Calculated properties

* Hf0.68Ta0.32O2.16 glass: r²SCAN+rVV10 (remark: a learned potential made the glass) average Z*(Hf) 5.14 e, average Z*(O) -2.48 e, average Z*(Ta) 5.86 e
* Sn0.68In0.18W0.08Zn0.06O1.93 glass: r²SCAN+rVV10 (remark: a learned potential made the glass) average Z*(In) 3.45 e, average Z*(O) -2.10 e, average Z*(Sn) 4.16 e, average Z*(W) 5.90 e, average Z*(Zn) 2.24 e
* ZrTiOx glass (Zr:Ti = 66:34): r²SCAN+rVV10 (remark: a learned potential made the glass) average Z*(O) -2.59 e, average Z*(Ti) 4.97 e, average Z*(Zr) 5.31 e
* Se0.63Ge0.32S0.05 glass: r²SCAN+rVV10 (remark: a learned potential made the glass) average Z*(Ge) 2.37 e, average Z*(S) -1.51 e, average Z*(Se) -1.09 e
* Hf0.9Nb0.1Ox glass: r²SCAN+rVV10 (remark: a learned potential made the glass) average Z*(Hf) 5.07 e, average Z*(Nb) 5.86 e, average Z*(O) -2.52 e
* amorphous Ge16Se62Te22: r²SCAN+rVV10 (remark: a learned potential made the glass) average Z*(Ge) 2.45 e, average Z*(Se) -0.88 e, average Z*(Te) 0.70 e
* In0.59Hf0.24Si0.17O1.7 glass: r²SCAN+rVV10 (remark: a learned potential made the glass) average Z*(Hf) 4.83 e, average Z*(In) 3.28 e, average Z*(O) -2.15 e, average Z*(Si) 3.34 e
* La0.46Hf0.37Zr0.17O1.77 glass: r²SCAN+rVV10 (remark: a learned potential made the glass) average Z*(Hf) 4.89 e, average Z*(La) 4.21 e, average Z*(O) -2.59 e, average Z*(Zr) 4.93 e
* Al0.7Mg0.24Y0.06O1.38 glass: r²SCAN+rVV10 (remark: a learned potential made the glass) average Z*(Al) 2.68 e, average Z*(Mg) 2.01 e, average Z*(O) -1.87 e, average Z*(Y) 3.51 e
* SnGeOx glass (Sn:Ge = 70:30): r²SCAN+rVV10 (remark: a learned potential made the glass) average Z*(Ge) 3.58 e, average Z*(O) -1.96 e, average Z*(Sn) 4.10 e
* Al0.76Zr0.19Ti0.05Ox glass: r²SCAN+rVV10 (remark: a learned potential made the glass) average Z*(Al) 2.88 e, average Z*(O) -2.04 e, average Z*(Ti) 4.24 e, average Z*(Zr) 4.70 e
* amorphous Al40Sn30In20Ga10 oxide: r²SCAN+rVV10 (remark: a learned potential made the glass) average Z*(Al) 2.89 e, average Z*(Ga) 2.98 e, average Z*(In) 3.29 e, average Z*(O) -2.00 e, average Z*(Sn) 3.97 e
* amorphous Si55K30Na15 oxide: r²SCAN+rVV10 (remark: a learned potential made the glass) average Z*(K) 1.16 e, average Z*(Na) 1.04 e, average Z*(O) -1.59 e, average Z*(Si) 2.92 e
* tin indium gallium oxide glass (In/(Sn+In+Ga) = 0.28, Ga/(Sn+In+Ga) = 0.07): r²SCAN+rVV10 (remark: a learned potential made the glass) average Z*(Ga) 3.09 e, average Z*(In) 3.35 e, average Z*(O) -2.08 e, average Z*(Sn) 4.08 e
* Ti0.45Hf0.31W0.15Ta0.09O2.19 glass: r²SCAN+rVV10 (remark: a learned potential made the glass) average Z*(Hf) 5.44 e, average Z*(O) -2.51 e, average Z*(Ta) 6.04 e, average Z*(Ti) 5.09 e, average Z*(W) 6.40 e
* Te0.52Si0.48 glass: r²SCAN+rVV10 (remark: a learned potential made the glass) average Z*(Si) 1.01 e, average Z*(Te) -0.93 e
* amorphous Ge24Si16Sb15Te45: r²SCAN+rVV10 (remark: a learned potential made the glass) average Z*(Ge) 1.41 e, average Z*(Sb) 1.35 e, average Z*(Si) 1.09 e, average Z*(Te) -1.63 e
* Al0.35Hf0.35Zr0.3O1.82 glass: r²SCAN+rVV10 (remark: a learned potential made the glass) average Z*(Al) 2.96 e, average Z*(Hf) 4.94 e, average Z*(O) -2.33 e, average Z*(Zr) 4.97 e
* Se0.45As0.42Ge0.13 glass: r²SCAN+rVV10 (remark: a learned potential made the glass) average Z*(As) 0.64 e, average Z*(Ge) 2.29 e, average Z*(Se) -1.26 e
* silicon calcium oxynitride glass (Si0.89Ca0.11O0.598N0.861): r²SCAN+rVV10 (remark: a learned potential made the glass) average Z*(Ca) 2.44 e, average Z*(N) -2.26 e, average Z*(O) -1.94 e, average Z*(Si) 3.19 e
* hafnium silicon oxynitride glass (Hf0.62Si0.38O1.687N0.209): r²SCAN+rVV10 (remark: a learned potential made the glass) average Z*(Hf) 4.73 e, average Z*(N) -2.58 e, average Z*(O) -2.20 e, average Z*(Si) 3.48 e
* Sn0.45Zn0.21Ga0.2Zr0.14O1.69 glass: r²SCAN+rVV10 (remark: a learned potential made the glass) average Z*(Ga) 3.07 e, average Z*(O) -2.15 e, average Z*(Sn) 4.11 e, average Z*(Zn) 2.24 e, average Z*(Zr) 5.02 e
* amorphous Al73Ge27 oxide: r²SCAN+rVV10 (remark: a learned potential made the glass) average Z*(Al) 2.83 e, average Z*(Ge) 3.39 e, average Z*(O) -1.83 e
* Se0.43Si0.32Ge0.25 glass: r²SCAN+rVV10 (remark: a learned potential made the glass) average Z*(Ge) 0.90 e, average Z*(Se) -1.58 e, average Z*(Si) 1.42 e
* Al0.39Ba0.25Zr0.2Si0.16O1.55 glass: r²SCAN+rVV10 (remark: a learned potential made the glass) average Z*(Al) 2.67 e, average Z*(Ba) 2.69 e, average Z*(O) -2.00 e, average Z*(Si) 3.11 e, average Z*(Zr) 4.42 e
* amorphous Hf46Zr34Mg12Sr8 oxynitride with 6% N: r²SCAN+rVV10 (remark: a learned potential made the glass) average Z*(Hf) 4.93 e, average Z*(Mg) 2.16 e, average Z*(N) -3.16 e, average Z*(O) -2.50 e, average Z*(Sr) 2.66 e, average Z*(Zr) 4.97 e
* In0.95Ge0.05Ox glass: r²SCAN+rVV10 (remark: a learned potential made the glass) average Z*(Ge) 3.49 e, average Z*(In) 3.25 e, average Z*(O) -2.15 e
* Se0.4Ge0.34As0.26 glass: r²SCAN+rVV10 (remark: a learned potential made the glass) average Z*(As) -0.03 e, average Z*(Ge) 2.09 e, average Z*(Se) -1.76 e
* amorphous As30Ge29Se41: r²SCAN+rVV10 (remark: a learned potential made the glass) average Z*(As) 0.15 e, average Z*(Ge) 2.04 e, average Z*(Se) -1.56 e
* Ge0.5Se0.27Te0.23 glass: r²SCAN+rVV10 (remark: a learned potential made the glass) average Z*(Ge) 2.01 e, average Z*(Se) -2.21 e, average Z*(Te) -1.78 e
* hafnium strontium aluminum oxynitride glass (Hf0.75Sr0.19Al0.06O1.124N0.437): r²SCAN+rVV10 (remark: a learned potential made the glass) average Z*(Al) 2.77 e, average Z*(Hf) 4.64 e, average Z*(N) -3.06 e, average Z*(O) -2.51 e, average Z*(Sr) 2.65 e
* silicon magnesium oxynitride glass (Si0.69Mg0.31O1.127N0.376): r²SCAN+rVV10 (remark: a learned potential made the glass) average Z*(Mg) 2.05 e, average Z*(N) -2.10 e, average Z*(O) -1.80 e, average Z*(Si) 3.16 e